DFT results

We ran PET-OMAD-S (machine-learned potential) on TiNbW2Al12 (space group Pmmm) (remark: without LO-TO splitting) and found that its highest optical phonon frequency at Γ is 373 1/cm.